Within HSE06 at r2SCAN's lattice, a silicon–vacancy defect pair (Si_In–Va_Ga) in CuAu-type In0.5Ga0.5As (In and Ga in alternate (001) planes (the real alloy is mostly random), charge -2, C1 symmetry, local vibrational mode: the 3rd highest of 3) is found to have a harmonic frequency calculated in the 64-atom host supercell with one k-point of 343 cm-1.
Within r²SCAN, an O atom (bonded to 1 In and 3 Zn; 3.86 Å from the defect) at interstitial H (charge +1; as a hydroxyl; nearest metals Zn at 2.4 Å, Zn at 2.4 Å, Zn at 2.5 Å, Zn at 2.6 Å and In at 2.6 Å) in amorphous In-Zn-O with In:Zn = 1:2 (remark: such values missed their lab check; a learned potential made the glass) is found to have a ¹⁷O QCC (C_Q) of -2.66 MHz and an asymmetry η_Q of the quadrupole coupling tensor of 0.65.
Within r²SCAN, CoAl (space group Pm-3m) (under a constant hydrostatic tension of 2 GPa, in shear on (110) along [001], other stresses relaxed, stress and strain counted from the hydrostatic state) (remark: run without spin, though a magnetic state lies lower at the highest stress) is found to have a Co-Al bond length (most elongated bond of this type) under a shear strain of 0% of 2.450 Å, a Co-Al bond length (most elongated bond of this type) under a shear strain of 1.4% of 2.467 Å, a Co-Al bond length (most elongated bond of this type) under a shear strain of 3.5% of 2.494 Å, a Co-Al bond length (most elongated bond of this type) under a shear strain of 7% of 2.543 Å, a Co-Al bond length (most elongated bond of this type) under a shear strain of 10.5% of 2.597 Å and a Co-Al bond length (most elongated bond of this type) under a shear strain of 14% of 2.655 Å.
Within PBEsol on HSE06 geometries, an O vacancy (charge 0; 0.4 Å into the amorphous HfSiO4 from the interface; nearest its centre are Si at 1.3 Å, Hf at 1.6 Å and O at 2.1 Å) in a stack of HfSiO4 on Si(001) (remark: atoms' shifts narrowly missed their lab check; one small model of the interface) is found to have a Si 2p ΔBE due to the defect (initial state, single atom, r = 3.9 Å from the defect centre) of 0.05 eV, a Si 2p ΔBE due to the defect (initial state, single atom, r = 4.1 Å from the defect centre) of -0.10 eV, an O 1s ΔBE due to the defect (initial state, single atom, r = 4.1 Å from the defect centre) of -0.05 eV and a Hf 4f ΔBE due to the defect (initial state, single atom, r = 4.1 Å from the defect centre) of 0.06 eV.
Within HSE06 on r2SCAN geometries, an O atom (bonded to 2 Ga and 1 Zn; 3.54 Å from the defect) at interstitial H (charge -1; as H on metal; nearest metals Ga at 1.7 Å, Zn at 1.9 Å, Ga at 2.5 Å, Ga at 2.6 Å and Ga at 3.2 Å) in amorphous In-Ga-Zn-O (In:Ga:Zn = 1:4:1) (remark: such values missed their lab check; a learned potential made the glass; usually not the lowest form at this charge) is found to have a ¹⁷O QCC (C_Q) of 5.09 MHz.
An O atom (bonded to 1 In and 2 Ga at 1.82 to 2.23 Å) in amorphous In-Ga-O with In:Ga = 1:5 (defect-free, quenched sample 3) was studied in r2SCAN with semicore states (remark: such values missed their lab check; a learned potential made the glass), where its ¹⁷O QCC (C_Q) equals -3.65 MHz.
A substitutional ruthenium impurity in C (space group Fd-3m) (charge +1, spin 1/2, about D2d symmetry, nucleus: C with 4 C at 1.53 to 1.54 Å, 5.05 Å from the atom with the most spin, mean of 4 alike) was studied in r2SCAN on HSE06 geometries (remark: not a gapped ground state in this method), where its ∫(ρ↑ − ρ↓) dV over the atom's Voronoi cell equals 0.004 electrons.
Au on Ti's site in tetragonal BaTiO3 (space group P4mm) was studied in r²SCAN (remark: the perfect host is probably unstable at 0 K), where its Bader charge on Au for defect charge state q = +1 equals 1.68 e, its Bader charge on Au for defect charge state q = -1 equals 1.23 e, its Bader charge on Au for defect charge state q = -2 equals 0.95 e and its Bader charge on Au for defect charge state q = -3 equals 0.60 e.
Within r2SCAN+rVV10, a surface Si atom (bonded to 4 Ni and Si, and to N of the adsorbate; 0.1 Å above the adsorbate-free surface's top heavy atom; one of 2 alike) beside intact adsorbed Zr(NMe2)4 on clean (010)-oriented NiSi surface (Pnma convention, b shorter than a and c) (coverage 0.44 per nm²) (remark: the thin slab distorts; the surface is metastable, as it has a lower form; partly dissociated, with a bond stretched by over 18%) is found to have a minimum bond distance r_min(Si–Ni) of 2.27 Å, a longest Si-Ni bond distance of 2.41 Å, a Si–Si bond length of 2.47 Å and a d(Si–N_ads) of 1.85 Å.
Within r2SCAN+rVV10, the ligand transfer F* + SiCl3(CH3) → Cl* + SiFCl2(CH3), which hands Cl to a top Hf atom (originally bonded to 5 F and 1 O) on a-HfO2 with 6.7 F/nm² (1.19 nm² cell) (remark: one patch of a glass that a learned potential made; the surface is metastable, as it has a lower form) is found to have a d(Cl–Hf) of the new bond in the product of 2.35 Å.
the gas-phase dissociative electron attachment e⁻ + Zr(NMe2)3(O2CH) → Zr(NMe2)3⁻ + O2CH was studied in PBE0-D3(BJ)//ωB97X-D3(BJ) (remark: not checked against measurements), where its 0 K thermochemical limit for the reaction equals 5.38 eV.
a ferroelectric o-phase (Pca21) Hf0.5Zr0.5O2 (001) layer between two grounded O-terminated IrO2 (100) contacts (8 cation planes thick, ordered alloy, rutile IrO2 strained to fit the film, abrupt single-domain model, polarization counted from cubic fluorite, with 1/2 O removed and 1/2 F added for each outermost cation at its top interface, at the bottom electrode) was studied in PBEsol on r2SCAN+rVV10 geometries (remark: the same calculation in r2SCAN+rVV10 missed its lab check; an electrode reconstructed; includes any change in the interface's bonding), where its electron barrier change ΔΦ_n upon polarization switching (away from the electrode minus toward it) equals 1.92 eV.
Within PBEsol on HSE06 geometries, B on Ga's site next to F on N's site in wurtzite GaN (space group P63mc) (charge +1, spin 1/2, about C1 symmetry, nucleus: F with 2 Ga at 1.95 to 1.97 Å, part of the defect, 2.59 Å from the atom with the most spin) (remark: this charge is never the stable one) is found to have a ∫(ρ↑ − ρ↓) dV over the atom's Voronoi cell of 0.112 electrons.
An N atom (bonded to C and N, and to Ti of the surface) of intact adsorbed 1,2,4-triazole on hydroxylated anatase TiO2(001) slab with 4.7 terminally bound OH per nm² of surface (coverage 0.78 per nm²) was studied in HSE06 ΔSCF on r2SCAN+rVV10 geometries (remark: not checked against measurements; the real surface's full reconstruction is left out), where its core-level N 1s binding-energy shift (relative to N bonded to C and N in gaseous triazole) equals 0.01 eV.
Within r²SCAN, MoP (space group P-6m2) (WC-type structure, in tension along [0001], other stresses relaxed) is found to have an E_strain at tensile strain ε = 15% of 301.3 meV/atom.
Within HSE06, O vacancy in the vicinity of the a-HfO2/a-La2O3 interface (2.3 Å into the amorphous La2O3 from interface 1, at a site bonded to 4 La) (remark: one site in one model; includes a wider rearrangement of the stack; this method missed its lab check) is found to have an effective U for charge state 0 of 0.33 eV.
NiAl (space group Pm-3m) (in shear on (001) along [100], other stresses relaxed) was studied in r²SCAN, where its interatomic distance of the Ni-Ni neighbours stretched most by the load at 0% strain in shear equals 2.860 Å, its interatomic distance of the Ni-Ni neighbours stretched most by the load at 1.4% strain in shear equals 2.861 Å, its interatomic distance of the Ni-Ni neighbours stretched most by the load at 3.5% strain in shear equals 2.866 Å, its interatomic distance of the Ni-Ni neighbours stretched most by the load at 7% strain in shear equals 2.884 Å, its interatomic distance of the Ni-Ni neighbours stretched most by the load at 10.5% strain in shear equals 2.914 Å and its interatomic distance of the Ni-Ni neighbours stretched most by the load at 14% strain in shear equals 2.958 Å.
the gas-phase reaction between SiCl(CH3)3 and SiF2 yielding the insertion product CH3Si(CH3)2SiClF2 was studied in ωB97X-D3(BJ), where its entropy of the singlet transition state relative to the separated reactants at 298 K and 1 bar equals -171.5 J/(mol K) and its ΔE_ZPE (singlet TS minus separated reactants) equals 4.7 kJ mol⁻¹.
the AlHCl* → AlCl* + H* step on a η2-CuAl(001) slab with Al/Cu termination, Miller indices referred to axes b < c < a was studied in rev-vdW-DF2 (remark: this method puts whole depositions too far uphill), where its reaction energy for separately adsorbed reactants and products equals 0.19 eV.
A surface Y atom (bonded to 5 O, and to N of the adsorbate; 1.3 Å below the adsorbate-free surface's top heavy atom; one of 2 alike) beside the adsorbed product of the step O-H* + Ti(NMe2)4 → O-Ti(NMe2)3* + HNMe2 on bixbyite (Ia-3) Y2O3 with a hydroxylated (111) face carrying bridging OH at an areal density of 3.1 nm⁻² (coverage 0.52 per nm²) was studied in r2SCAN on r2SCAN+rVV10 geometries (remark: the product may have lower forms), where its Q_Bader of Y (ground state) equals 2.20 e and its final-state Bader charge of Y, including the core-hole charge equals 2.51 e.
Within rev-vdW-DF2, the band of the Si-O stretch of OH bonded to Si (mixed with the motion of the slab's own bonds; the higher in wavenumber of 2 such; one mode per cell) at the reacting site before the step O-HfCl3* + H2O → O-HfCl2(OH)* + HCl (earlier: HfCl4 binds at O-H and loses Cl as HCl) on α-cristobalite SiO2(101) with 4.9 single silanols per nm² (1.6 nm² cell) (remark: such values missed their lab check in r2SCAN+rVV10) is found to have a harmonic normal-mode frequency of 961 cm-1.
A surface Ti atom (bonded to H and 9 Ti, and to S of the adsorbate; 0.1 Å below the adsorbate-free surface's top heavy atom) beside reacted EtSH (split into C2H5S (on Ti) and H (on Ti)) on bare Ti(0001) slab (coverage 0.84 per nm²) was studied in r2SCAN+rVV10 (remark: other products may be lower), where its Ti–H bond length equals 1.93 Å, its min. Ti-Ti bond distance equals 2.72 Å, its max. Ti-Ti bond distance equals 3.39 Å and its d(Ti–S_ads) equals 2.37 Å.
An I atom (bonded to Al; accepting 2 H bonds from O; one of 3 alike) of intact adsorbed AlI3 on hydroxylated α-Al2O3(0001) (15.3 bridging OH/nm²) (coverage 0.73 per nm²) was studied in r2SCAN ΔSCF on r2SCAN+rVV10 geometries (remark: not checked against measurements), where its I 3d5/2 BE shift (reference: I attached to Al in AlI3 vapor) equals -3.82 eV, its initial-state contribution to the I 3d5/2 core-level shift relative to I bonded to Al in gas-phase AlI3 equals -2.84 eV and its screening contribution to the I 3d5/2 binding energy shift with respect to I bound to Al in gaseous AlI3 equals -0.98 eV.
Within r²SCAN, an O atom (bonded to 4 Ga; to 3 Ga without the defect; 2.64 Å from the defect) at an O vacancy (charge +2; the missing O was bonded to 3 Ga; nearest metals Ga at 1.9 Å, Ga at 1.9 Å, Ga at 2.0 Å, Ga at 3.1 Å and Ga at 3.2 Å) in amorphous Ga2O3 (remark: not checked against measurements; a learned potential made the glass; without the cell's charged background, about 0.2 eV higher per unit of positive charge; with the core hole its sign may differ) is found to have an initial-state chemical shift of the O 1s binding energy from its mean in the defect-free film of -0.42 eV and an initial-state O 1s core-level shift (CLS) from the same atom's binding energy in the pristine structure of 0.12 eV.
Within r2SCAN+rVV10, polar orthorhombic (Pca21) Hf0.5Zr0.5O2 with Y on 6.25% of the cation sites and Cl on 3.12% of the anion sites (stress-free, one quasi-random Hf15Zr15Y2O62Cl2 cell) is found to have a mean static k value at fixed strain of 23.3, an ε_aa(0) at fixed strain, a being the long axis of 20.5, an ε_22^S (static) of 24.6 and a static relative permittivity ε_r along the polar c-axis at constant strain of 24.7.
Within r2SCAN+rVV10, the band of the O-H stretch of OH bonded to Ge (one mode per cell) at the reacting site after the step H2O(g) → OH* + H* (at neighbouring atoms of two dimers in one row (bare Ge and bare Ge)) on Si(001)-2×1 surface without adsorbates (2.4 nm² cell) (remark: not checked against measurements; the product may have lower forms) is found to have an out-of-plane IR intensity per cell of 3.1 km/mol.
Cu3Sn (space group Pmmn) (D0a structure, axes b < c < a, in tension along [001], other stresses relaxed) was studied in r²SCAN, where its frequency of the softest non-translational phonon mode in a small supercell under 15% tensile strain (negative values denote imaginary modes) equals 1.20 THz.
A carbon–hydrogen defect pair (C_Si–H_i) in 3C-SiC (3C polytype, charge 0, spin 1/2, about C3v symmetry, nucleus: C with 4 Si at 1.88 to 1.89 Å, 5.07 Å from the atom with the most spin) was studied in r2SCAN on HSE06 geometries, where its ∫(ρ↑ − ρ↓) dV over the atom's Voronoi cell equals 0.002 electrons.
Within r2SCAN-D4//ωB97X-D3(BJ), the metathesis reaction GeH4 + BCl3 → GeH3Cl + BHCl2 in the gas phase (remark: not checked against measurements) is found to have a ΔH_rxn at 298 K of 12.1 kJ mol⁻¹.
the reaction CH3NCH* → CH3N* + CH* on Al/Cu-terminated θ-CuAl2(101) was studied in harmonic transition-state theory on r2SCAN+rVV10//rev-vdW-DF2 (remark: the same calculation in rev-vdW-DF2 missed its lab check on barriers; a lower path, on which other bonds change too, may exist), where its decadic logarithm of the forward rate coefficient in s⁻¹ at 200 °C equals -4.4, its decadic logarithm of the forward rate coefficient in s⁻¹ at 300 °C equals -1.4 and its decadic logarithm of the forward rate coefficient in s⁻¹ at 400 °C equals 0.7.
Within rev-vdW-DF2, the conversion of adsorbed CH2C and adsorbed oxygen into adsorbed CHC and adsorbed OH on Rh(100) is found to have a TS C···H distance (bond cleavage) of 1.30 Å, a length of the forming H-O bond in the transition state of 1.42 Å, a magnitude of the imaginary frequency at the transition state in the rigid-slab approximation of 1167 cm-1, a net Bader charge on the adsorbate in the activated complex of -1.08 e and a ΔE_ZPE‡ for the forward reaction of -0.16 eV.
Within harmonic transition-state theory on r2SCAN+rVV10//rev-vdW-DF2, the conversion of adsorbed 1,3-cyclohexadiene into cyclo[CH2CHCHCHCHCH]* and H* on Mo(110) precovered with 3.6 PF3/nm² (1.12 nm² cell, chd: 1,3-cyclohexadiene) (remark: the same calculation in rev-vdW-DF2 missed its lab check on clean surfaces' barriers; may be too fast, as any rise to the separated fragments isn't counted) is found to have a decadic logarithm of the forward rate coefficient in s⁻¹ at 200 °C of 12.7, a decadic logarithm of the forward rate coefficient in s⁻¹ at 300 °C of 12.9 and a decadic logarithm of the forward rate coefficient in s⁻¹ at 400 °C of 13.0.